Formula	Space group	Theory	Bulk modulus B [GPa]
KTlCl$_{2}$	P$\bar{3}$m1, #164	DFT (PBEsol)	21
Ga$_{3}$Al$_{3}$AsP$_{5}$	P1, #1	PET-OMat-S (machine-learned potential)	76